crystal	space group	case	method	formation energy with Fermi level at valence band top (charge +2) [eV]	formation energy with Fermi level at valence band top (charge +1) [eV]	formation energy with Fermi level at valence band top (charge 0) [eV]	formation energy with Fermi level at valence band top (charge -1) [eV]	formation energy with Fermi level at valence band top (charge -2) [eV]
chalcopyrite AgGaS2	I-42d	interstitial S, in the growth that favours it most	r2SCAN with HSE06 band edges	1.38	1.08	1.57	4.28	6.25